First-principles data

MoF6* → MoF5* + F* on Mo(110) already carrying 10.7 × 10¹⁴ NH/cm² (A = 1.12 nm²) was studied in rev-vdW-DF2 (remark: this method missed its lab check on clean surfaces' barriers; any barrier to entering the layer is left out; DFT didn't follow the whole path), where its ETS − E(gas-phase reactant) equals -1.74 eV.

Within r²SCAN+rVV10//rev-vdW-DF2, the reaction Ir(acac)(CO)2* → Ir(acac)(CO)* + CO* on Ir(111) precovered with 7.4 O per nm² (1.61 nm² cell, acac: acetylacetonate) (remark: the same calculation in rev-vdW-DF2 missed its lab check on clean surfaces' barriers) is found to have an ETS − E(gas-phase reactant) of -1.84 eV and a transition-state energy relative to that on the clean surface, both referenced to the gas phase of 1.37 eV.

the reaction Ni(iPr-dad)2* → Ni(CH3CH(CH3)NCHCHNC(CH3)CH3)(iPr-dad)* + H* on Al/Ni-terminated NiAl(110) (iPr-dad: 1,4-diisopropyl-1,4-diazabutadiene) was studied in RPBE//rev-vdW-DF2, where its ETS − E(gas-phase reactant) equals 1.44 eV.

Within optB88-vdW//rev-vdW-DF2, the reaction H2* → 2 H* on Si-terminated tetragonal MoSi2(112) precovered with 16.9 Si per nm² (A = 1.24 nm²) (remark: the same calculation in rev-vdW-DF2 missed its lab check on clean surfaces' barriers; the layer has a lower arrangement that the search missed; the surface itself rearranges; counts from the reactant's rearranged layer) is found to have an ETS − E(gas-phase reactant) of 0.71 eV and a transition-state energy relative to that on the clean surface, both referenced to the gas phase of 0.02 eV.

Within RPBE//rev-vdW-DF2, the reaction Ru(CH2CHCHCH2)(PhEt)* → Ru(PhEt)* + CH2CHCHCH2* on Ru(0001) precovered with 0.6 PhEt per nm² (1.59 nm² cell, PhEt: ethylbenzene) (remark: DFT didn't follow the whole path) is found to have an ETS − E(gas-phase reactant) of 0.76 eV and a transition-state energy relative to that on the clean surface, both referenced to the gas phase of 0.30 eV.

the reaction Rh(acac)(cod)* → Rh(cod)* + acac* on Rh(111) precovered with 3.8 NH per nm² (1.57 nm² cell, acac: acetylacetonate, cod: 1,5-cyclooctadiene) was studied in RPBE//rev-vdW-DF2 (remark: any barrier to entering the layer is left out; DFT didn't follow the whole path), where its ETS − E(gas-phase reactant) equals 1.74 eV.

the reaction AlH2(acac)* → AlH2* + acac* on Al-terminated θ-CuAl2(001) (acac: acetylacetonate) was studied in r²SCAN+rVV10//rev-vdW-DF2 (remark: the same calculation in rev-vdW-DF2 missed its lab check; DFT didn't follow the whole path), where its ETS − E(gas-phase reactant) equals -1.42 eV.

Within RPBE//rev-vdW-DF2, the reaction CpH* → (Cp)* + H* on Al-terminated γ-TiAl(110) is found to have an ETS − E(gas-phase reactant) of 0.90 eV.

the reaction cyclo[CH(SiCl3)CHCHCHCH]* → cyclo[CH(SiCl2)CHCHCHCH]* + Cl* on Si-terminated C49-TiSi2(021) (axes a < c < b) was studied in RPBE//rev-vdW-DF2 (remark: DFT didn't follow the whole path), where its ETS − E(gas-phase reactant) equals 1.53 eV.

the reaction CH3CH2CH3* → CH3CHCH3* + H* on Si-terminated NiSi2(111) was studied in RPBE//rev-vdW-DF2, where its ETS − E(gas-phase reactant) equals 1.93 eV.

SiH3Cl* → SiH3* + Cl* on Ni/Si-terminated NiSi(111) was studied in RPBE//rev-vdW-DF2 (remark: a lower path, on which other bonds change too, may exist), where its ETS − E(gas-phase reactant) equals 0.79 eV.

Within r²SCAN+rVV10//rev-vdW-DF2, the reaction Al(Me-amd)Cl2* → AlCl2* + Me-amd* on Al/Sc-terminated Al3Sc(111) (Me-amd: N,N'-dimethylacetamidinate) (remark: the same calculation in rev-vdW-DF2 missed its lab check) is found to have an ETS − E(gas-phase reactant) of -1.04 eV.

SiF3I* → SiF3* + I* on the Si-terminated NbSi2(10-12) surface was studied in RPBE//rev-vdW-DF2, where its ETS − E(gas-phase reactant) equals 0.50 eV.

SiCl3CH3* → SiCl2CH3* + Cl* on Co/Si-terminated CoSi(100) was studied in rev-vdW-DF2 (remark: this method missed its lab check; DFT didn't follow the whole path), where its ETS − E(gas-phase reactant) equals -0.39 eV.

C2H6* → C2H5* + H* on Al/Co-terminated CoAl(110) was studied in RPBE//rev-vdW-DF2, where its ETS − E(gas-phase reactant) equals 1.02 eV.